{"formula": "BaCoSi", "sg": "#129", "case": "Ba_{i}^× center, 24-atom supercell, referenced to the pure elements", "xc": "AM05", "remark": "doubtful: it includes the strain energy of another functional's geometry", "ΔE_f [eV]": 2.26}
{"formula": "barium iron niobate", "sg": "#225", "case": "S_{O} center, 1/24 substitution", "xc": "r2SCAN+rVV10", "remark": "not the ground state", "substitution energy E_sub [eV]": 3.87}
{"formula": "hexagonal WC", "sg": "P-6m2", "case": "Cr substituting for W, 1 in 18", "xc": "vdW-DF2", "mean density of states in a window of roughly ±0.4 eV centred on E_F [states/eV per atom]": 0.176}
{"formula": "Pd3Pt9Al4", "sg": "#38", "xc": "EAM (force field)", "remark": "doubtful", "Hill shear modulus [GPa]": 60.02, "VRH-averaged elastic modulus E [GPa]": 166.0, "highest Γ-point phonon frequency of the simulation cell [cm-1]": 297.9, "E_mix (ref. Pt3Al and Pd3Al, both P4/mbm) [meV/atom]": 11.22, "Poisson's ratio from the Hill-averaged bulk and shear moduli": 0.383, "polycrystalline longitudinal elastic wave velocity v_l [km/s]": 4.566}
{"formula": "Mn3GeSn2", "sg": "#191", "case": "Mg_{Sn} center, 1/12 substitution", "xc": "r²SCAN", "mean density of states in a window of roughly ±0.4 eV centred on E_F [states/eV per atom]": 0.490, "degree of spin polarisation around E_F [%]": -32.31, "largest single-site spin moment (m_max) [μ_B]": 2.854}
{"formula": "MgS2", "sg": "#166", "case": "(11-20)-oriented surface, thickness t = 7.9 Å", "xc": "r²SCAN", "E_vac − E_VBM [eV]": 5.41}
{"formula": "CaYLi2Pb2", "sg": "#12", "xc": "HSE12s", "calculated electronic band gap [eV]": 0.00}
{"formula": "Pt2ZnGa2", "sg": "P4/mbm", "xc": "r2SCAN+SOC", "remark": "doubtful: it includes the strain energy of another functional's geometry", "formation energy from the elements [eV atom⁻¹]": -0.49}
{"formula": "Co3PtNi3", "sg": "#176", "case": "(10-10)-oriented surface, thickness t = 11.5 Å", "xc": "r²SCAN", "mean distance to the closest neighbouring atom [Å]": 2.429, "slab thickness between the outermost nuclei [Å]": 10.78, "smallest interatomic separation [Å]": 2.352}
{"formula": "orthorhombic bismuth manganite", "case": "(1 0 0)-oriented surface, thickness t = 5.6 Å", "xc": "HSE06", "E_vac − E_VBM [eV]": 5.92}
{"formula": "Sc3RuCo2Sn3", "sg": "#189", "case": "(10-10)-oriented surface, thickness t = 19.2 Å", "xc": "PET-OMat-S (machine-learned potential)", "surface formation energy [J/m²]": 1.34}
{"formula": "Sr3Ca3As4P2", "sg": "P-62m", "case": "neutral P vacancy, 36-atom cell, from the pure elements", "xc": "MACE-MPA-0 (machine-learned potential)", "ΔE_f [eV]": 1.76}
{"formula": "Mn8P2Sb5As", "sg": "#8", "xc": "r²SCAN", "remark": "doubtful: it relaxed to a cell whose proportions differ from the given one's by over 8%", "formation energy from the elements [eV atom⁻¹]": -0.27}
{"formula": "Sr3GeN3", "sg": "#148", "xc": "PBEsol", "remark": "doubtful: the gap is so narrow that the bands may be inverted", "electron effective mass [mₑ]": 1.01}
{"formula": "YInSeS2", "sg": "#8", "xc": "HSE06+D3", "E_mix (ref. YInSe3 and YInS3, both P3m1) [meV/atom]": 31.59}
{"formula": "VMnIrNi", "sg": "#47", "case": "Va_{Ni}^× center, supercell of 32 atoms", "xc": "r2SCAN+rVV10", "remark": "doubtful", "mean density of states in a window of roughly ±0.4 eV centred on E_F [states/eV per atom]": 0.763, "degree of spin polarisation around E_F [%]": -37.39, "total magnetic moment per cell [μ_B]": 19.28, "largest single-site spin moment (m_max) [μ_B]": 3.424}